Calculated properties

[optB88-vdW on rev-vdW-DF2 geometries] bare Mo(110) surface, ordered monolayer of the sulfonic acid C4H10O3S (R-SO3H → RSO3* + ½ H2, R = butyl), coverage 4.77 molecules nm⁻², 1 per surface cell (remark: not checked against measurements): ΔE_rxn per molecule (vs uncoated surface + gas, negative if favourable) = -3.00 eV